Computed values

When m-ZrO$_2$ (space group P21/c) with substitutional Y at 12.5% and Ge at 6.25% of cation sites plus charge-compensating vacancies at 3.12% of O sites (no applied stress, one SQS realization with cell contents Zr$_{26}$Y$_4$Ge$_2$O$_{62}$) is calculated with r²SCAN (remark: not checked against measurements; the polar phase is strongly distorted), the total energy relative to the ferroelectric orthorhombic phase (Pca21) is -10.5 meV per formula unit.

We ran HSE06 on r2SCAN+rVV10 geometries on Al-doped tetragonal ZrO$_2$ (P42/nmc) with 12.5% cation-site substitution, 3.12% of O sites vacant for charge compensation, and clustered dopants on neighbouring sites (fully relaxed Zr$_{28}$Al$_4$O$_{62}$ supercell) (remark: the same calculation in r2SCAN+rVV10 missed its lab check) and found that its total energy relative to the ferroelectric orthorhombic phase (Pca21) is -11.5 meV per formula unit.

When zinc and molybdenum co-doped ZrO$_2$, monoclinic P21/c polymorph, 3.12% and 3.12% of cation sites respectively (no applied stress, one SQS realization with cell contents Zr$_{30}$ZnMoO$_{64}$) is calculated with r2SCAN+rVV10 (remark: not checked against measurements), the total energy relative to the ferroelectric orthorhombic phase (Pca21) is -30.9 meV per formula unit.

When aluminum-doped monoclinic ZrO$_2$ (P21/c) with a dopant cation fraction of 6.25%, compensating oxygen vacancies at a site fraction of 1.56% and the dopants filling neighboring cation planes one by one along the polar phase's c direction (fully relaxed Zr$_{30}$Al$_2$O$_{63}$ supercell) is calculated with r2SCAN+rVV10 (remark: not checked against measurements), the total energy relative to the ferroelectric orthorhombic phase (Pca21) is -24.3 meV per formula unit.

When tetragonal P42/nmc Hf$_{0.5}$Zr$_{0.5}$O$_2$ co-doped with Gd on 12.5% of cation sites and F on 6.25% of anion sites (no applied stress, one SQS realization with cell contents Hf$_{14}$Zr$_{14}$Gd$_4$O$_{60}$F$_4$) is calculated with DFT-LDA (remark: the same calculation in r2SCAN+rVV10 missed its lab check), the total energy relative to the ferroelectric orthorhombic phase (Pca21) is 13.3 meV per formula unit.

When ZrO$_2$ in the tetragonal P42/nmc phase with 3.12% barium and 6.25% niobium substitution on the cation sublattice (no applied stress, one SQS realization with cell contents Zr$_{29}$Nb$_2$BaO$_{64}$) is calculated with DFT-LDA (remark: the same calculation in r2SCAN+rVV10 missed its lab check), the total energy relative to the ferroelectric orthorhombic phase (Pca21) is -4.6 meV per formula unit.

When tetragonal (P42/nmc) Hf0.5Zr0.5O2 with Ga on 3.12% of the cation sites and P on 3.12% of the cation sites (stress-free, one quasi-random Hf15Zr15GaPO64 cell) is calculated with r²SCAN (remark: the same calculation in r2SCAN+rVV10 missed its lab check), the total energy relative to the ferroelectric orthorhombic phase (Pca21) is -24.5 meV per formula unit.

When monoclinic (P21/c) ZrO$_2$ with La on 6.25% of cation sites and F on 3.12% of anion sites (no applied stress, one SQS realization with cell contents Zr$_{30}$La$_2$O$_{62}$F$_2$) is calculated with r²SCAN (remark: not checked against measurements), the total energy relative to the ferroelectric orthorhombic phase (Pca21) is -30.3 meV per formula unit.